We ran r2SCAN molecular dynamics on the recoil ejection of WCl from the surface of initially bare W(110), then modified (added Cl: 4.7 per nm²) (kick along the outward normal to the group WCl as a whole with ligands that it shared with its neighbours, which has 10 W-W, 1 W-Cl and 2 Cl-W bonds to the surface and whose W lies 1.83 Å below the highest atom, 0.85 nm² cell at 0 K, one trajectory after a recoil of 13.84 eV) and found that its pull-back force on WCl at 15.72 fs is 5.12 eV/Å, its pull-back force on WCl at 32.84 fs is 5.00 eV/Å, its pull-back force on WCl at 52 fs is 3.36 eV/Å, its pull-back force on WCl at 69.56 fs is 3.28 eV/Å, its pull-back force on WCl at 95.32 fs is 2.93 eV/Å and its pull-back force on WCl at 124.28 fs is 2.39 eV/Å.